At the DFT-LDA level, Al6 As5 N1 in P31m, no. 157 (remark: doubtful: it includes the strain energy of another functional's geometry) shows an energy of mixing from AlN and AlAs in the P63mc structure of 97.78 meV/atom.